Task: estimate the GFN1-xTB (tight binding) result for ordered Hf0.25Ti0.75O2 [C222, orthorhombic] (-3% equibiaxial strain in (001), other strain components zero).
Answer: E_strain 17.34 meV per atom and avg. in-plane stress (+ = tension) -9.192 GPa

Task: estimate the PET-OMAD-S (machine-learned potential) result for CoNiSi2 [P21, monoclinic] (under uniaxial strain of -3.6% in the [100] direction, other dimensions fixed).
Answer: E_strain 16.21 meV per atom and σ (uniaxial, tension positive) -14.16 GPa

Task: estimate the GFN1-xTB (tight binding) result for CoNi2Si6 [P-3m1] (+2.25% shear strain between [1-100] and [0001]).
Answer: E_strain 0.304 meV per atom and tangential stress 0.310 GPa

Task: estimate the PBEsol result for MnCo4Ni3 [P-4m2, tetragonal] ((100) biaxial strain, ε = +3%) (remark: doubtful).
Answer: E_strain 13.92 meV per atom

Q: What does GFN1-xTB (tight binding) give for HfTi3N4 [C2/m] (+2.4% biaxial strain in the (100) plane, other dimensions held)?
A: The E_strain is 17.66 meV per atom and the avg. in-plane stress (+ = tension) is 10.36 GPa.

Q: What does Stillinger-Weber (force field) give for ordered ZnS0.75Se0.25 [P3m1, trigonal] (+2% equibiaxial strain in (0001), other strain components zero)?
A: The E_strain is 9.193 meV per atom and the avg. in-plane stress (+ = tension) is 3.503 GPa.

Q: What does r²SCAN give for a two-dimensional structure of SnSeTe (in-plane ε_xx = ε_yy = +2.4%) (remark: doubtful)?
A: The E_strain is 10.24 meV per atom.

Task: estimate the rigid-ion Morse (force field) result for Ba2SrTi3O9 [Cmmm, orthorhombic] ([100] axis strained uniaxially by -0.8%).
Answer: E_strain 0.616 meV per atom and σ (uniaxial, tension positive) -1.980 GPa

Q: What does LDA give for ordered Cd0.5Zn0.5S [P3m1, trigonal] ([0001] axis strained uniaxially by -1.2%)?
A: The E_strain is 0.899 meV per atom and the σ (uniaxial, tension positive) is -1.138 GPa.

Task: estimate the PBE result for Ni9Ga3C [P4/mmm, tetragonal] ((001) biaxial strain, ε = -0.75%).
Answer: E_strain 0.916 meV per atom and avg. in-plane stress (+ = tension) -1.673 GPa

Q: What does PBEsol give for YSc2InN4 [P2/m, monoclinic] (strained +1.5% in shear between [100] and [010])?
A: The E_strain is 1.117 meV per atom and the tangential stress is 1.954 GPa.

Q: What does MACE-MPA-0 (machine-learned potential) give for barium chloride [Pnma, orthorhombic] (-2.25% equibiaxial strain in (100), other strain components zero)?
A: The E_strain is 6.403 meV per atom and the avg. in-plane stress (+ = tension) is -1.593 GPa.

Q: What does LDA give for platinum(IV) sulfide [P-3m1, trigonal] (under uniaxial strain of +1.6% in the [1-100] direction, other dimensions fixed)?
A: The E_strain is 3.219 meV per atom and the σ (uniaxial, tension positive) is 3.938 GPa.

Task: estimate the SevenNet-l3i5+D3(BJ) (machine-learned potential) result for GeSSe [P3m1, trigonal] (-2.4% equibiaxial strain in (0001), other strain components zero).
Answer: E_strain 12.26 meV per atom and avg. in-plane stress (+ = tension) -4.305 GPa

Q: What does SevenNet-l3i5 (machine-learned potential) give for VMoC [P3m1, trigonal] ((11-20) biaxial strain, ε = +0.5%)?
A: The E_strain is 0.614 meV per atom and the avg. in-plane stress (+ = tension) is 1.613 GPa.

Q: What does MACE-MPA-0 (machine-learned potential) give for Ta2W2Mo [Fmm2, orthorhombic] ([001] axis strained uniaxially by -1.6%)?
A: The E_strain is 3.500 meV per atom and the σ (uniaxial, tension positive) is -4.178 GPa.